DFT results

Q: What does PET-OMat-S (machine-learned potential) give for a neutral Al vacancy (site 4 of 5) in Al5PAs2Sb2 in R3m (70-atom cell, from the pure elements)?
A: The defect formation energy is 3.4 eV.

Q: What does r²SCAN give for Ag_Fe^0 in hexagonal AgCuFe2O4 in P-6m2, #187 (32 atoms per supercell, pure elements as reference)?
A: The defect formation energy is 4.5 eV.

Q: What does OFR2 give for Sb_i^0 in monoclinic ordered In0.75Ga0.25Sb in C2, #5 (24 atoms per supercell, pure elements as reference) (remark: doubtful: it includes the strain energy of another functional's geometry)?
A: The defect formation energy is 0.7 eV.

Q: What does PBEsol give for Ca_Si^0 in tetragonal CaCu6Si2 in P4/mmm, #123 (36 atoms per supercell, pure elements as reference) (remark: doubtful)?
A: The defect formation energy is 3.3 eV.

Q: What does HSE06 give for V_Mn^0 (site 1 of 2) in orthorhombic Mn3FeNi12 in Cmmm, #65 (32 atoms per supercell, pure elements as reference) (remark: doubtful: it includes the strain energy of another functional's geometry)?
A: The defect formation energy is 3.2 eV.

Task: estimate the PET-OMat-S (machine-learned potential) result for a neutral H interstitial in LaScCu4 in P6/mmm (24-atom cell, from the pure elements).
Answer: defect formation energy -0.4 eV

Q: What does r²SCAN+D3(BJ) give for a neutral Ga vacancy (next to 8 Ta) in Ta6Ga5 in P63/mmc (44-atom cell, Ta-rich)?
A: The defect formation energy is 2.6 eV.

Q: What does PBEsol give for Al_La^0 in tetragonal La2CoAl8 in P4/mmm, #123 (33 atoms per supercell, pure elements as reference)?
A: The defect formation energy is 2.4 eV.

Task: estimate the mBEEF result for V_Ta^0 (13-fold site) in a sheet of Ta2Se (54-atom host supercell, Se-rich regime) (remark: doubtful: it includes the strain energy of another functional's geometry).
Answer: defect formation energy 0.0 eV

Q: What does HSE06 give for Fe_i^0 in orthorhombic CaFeOSe in Pnma, #62 (32 atoms per supercell, pure elements as reference) (remark: doubtful: it includes the strain energy of another functional's geometry)?
A: The defect formation energy is 5.1 eV.

Q: What does HSE06 give for V_Ag^0 (site 1 of 3) in monoclinic BaAg12 in C2/m, #12 (26-atom host supercell, Ba-rich regime) (remark: doubtful: it includes the strain energy of another functional's geometry)?
A: The defect formation energy is 0.7 eV.

Q: What does HSE06 give for V_Ru^0 (next to 6 Ru, 2 Sb and 6 Ti) in orthorhombic Ti5Ru6Sb in Immm, #71 (24 atoms per supercell, pure elements as reference) (remark: doubtful: it includes the strain energy of another functional's geometry)?
A: The defect formation energy is 1.6 eV.

Task: estimate the r²SCAN+D3(BJ)-ATM result for V_Cs^0 in orthorhombic CsLa2CuSe4 in Cmcm, #63 (32 atoms per supercell, pure elements as reference) (remark: doubtful: it includes the strain energy of another functional's geometry).
Answer: defect formation energy 3.7 eV

Q: What does PBEsol give for Ta_Zr^0 in rhombohedral Hf3Zr3TaN8 in R-3m, #166 (30 atoms per supercell, pure elements as reference)?
A: The defect formation energy is 1.6 eV.

Q: What does HSE06 give for a neutral Rh vacancy in BaRhPt2Ga4 in R-3m (32-atom cell, from the pure elements) (remark: doubtful: it includes the strain energy of another functional's geometry)?
A: The defect formation energy is 1.0 eV.

Q: What does vdW-DF3-opt1 give for Al_Mo^0 (site 3 of 3) in trigonal NbMo3Al2C2 in P3m1, #156 (32 atoms per supercell, pure elements as reference) (remark: doubtful: it includes the strain energy of another functional's geometry)?
A: The defect formation energy is 1.0 eV.

Q: What does optB88-vdW give for a neutral Mo vacancy in Mo3Ni in Pm-3n (32-atom cell, Mo-rich) (remark: doubtful: it includes the strain energy of another functional's geometry)?
A: The defect formation energy is 2.3 eV.

Q: What does HSE06 give for a neutral Cd vacancy in Cd2HgS2Te in Imm2 (30-atom cell, from the pure elements) (remark: doubtful: it includes the strain energy of another functional's geometry)?
A: The defect formation energy is 3.9 eV.

Task: estimate the TM result for V_Ni^0 in tetragonal La2RhNiB2N2 in P-4m2, #115 (32 atoms per supercell, pure elements as reference) (remark: doubtful: it includes the strain energy of another functional's geometry).
Answer: defect formation energy 2.4 eV

Q: What does PBEsol give for V_Sn^0 in rhombohedral WSn3S4Se4 in R3m, #160 (48 atoms per supercell, pure elements as reference)?
A: The defect formation energy is 2.5 eV.

Task: estimate the HSE06 result for V_Bi^0 (site 1 of 2) in rhombohedral LaBi2AlO6 in R3, #146 (30 atoms per supercell, pure elements as reference) (remark: doubtful: it includes the strain energy of another functional's geometry).
Answer: defect formation energy 5.0 eV

Task: estimate the r²SCAN-L result for V_Y^0 in hexagonal YNi3Si2 in P6_3/mmc, #194 (36 atoms per supercell, pure elements as reference) (remark: doubtful: it includes the strain energy of another functional's geometry).
Answer: defect formation energy 4.4 eV

Q: What does HSE06 give for V_Ca^0 in cubic Ra2CaPtO6 in Fm-3m, #225 (40 atoms per supercell, pure elements as reference) (remark: doubtful: it includes the strain energy of another functional's geometry)?
A: The defect formation energy is 8.5 eV.

Q: What does MACE-MPA-0 (machine-learned potential) give for a neutral P-on-As antisite (site 3 of 4) in InGa5P2As4 in Pmm2 (24-atom cell, from the pure elements)?
A: The defect formation energy is -0.1 eV.